* CrB-type YGe (space group Cmcm), applied [010]–[100] shear of +1.2%: DFT-PBEsol (remark: without LO-TO splitting) highest optical phonon frequency at Γ 212 cm-1